Calculations on La2MnFeO6 [Fm-3m] with PET-OMat-S (machine-learned potential) yield a lowest Γ-point phonon frequency excluding acoustic modes (imaginary reported as negative) of -208.9 cm-1. Calculations on PbCdF4 [P4/mmm] (under uniaxial strain of +3% in the [110] direction, other dimensions fixed) with HSE06@PBE yield a calculated Eg^dir of 5.004 eV. With PBEsol, we obtain for Sr2ZrSnO6 [I4/m] (+2.25% equibiaxial strain in (001), other strain components zero) a calculated Eg^dir of 3.827 eV. With PET-MAD-S 1.6 (machine-learned potential), we obtain for SrPd2AsP [I4mm] a lowest Γ-point phonon frequency excluding acoustic modes (imaginary reported as negative) of 56.51 cm-1.